{"compound": "Si dangling bond bonded to two O atoms and one Si atom near the interface between SiO₂ and Si(110)", "system": "1.4 Å into the amorphous SiO2 from interface 1, total charge 0, reaction: Si• + NH3 → Si-NH2 + H", "method": "r²SCAN + harmonic transition-state theory", "remark": "one path at one site in one model; the bonds that change differ from those named; the released atom ends up bonded, not free; only one step of a longer route, starting from an intermediate; only H's modes are counted; no tunnelling; not checked against measurements", "factor by which the reverse reaction is faster with hydrogen than with deuterium at 125 °C": 1.7, "factor by which the reverse reaction is faster with hydrogen than with deuterium at 400 °C": 1.5}